First-principles data

* CsYCdSe₃ [Cmcm]: r2SCAN+rVV10 total magnetic moment per atom 0.00 Bohr magnetons per atom
* ZnCoP₂S₆ [P2₁]: r2SCAN+rVV10 sliding energy barrier 1.17 meV Å⁻²